Simulation summary

We ran HSE06+D3(BJ) on orthorhombic InAl3O4Cl4 (space group Fmm2, no. 42) (remark: doubtful) and found that its direction-averaged hole mass m_h (harmonic mean) is 1.585 m0.

When MgGa2Se2Te2 (space group P1) is calculated with DFT-PBEsol, the direction-averaged hole mass m_h (harmonic mean) is 0.583 m0, the Hill shear modulus is 16.62 GPa, the Young's modulus E in the Hill approximation is 42.32 GPa, the ν_VRH is 0.273 and the aggregate compressional wave velocity V_P is 3.313 km/s.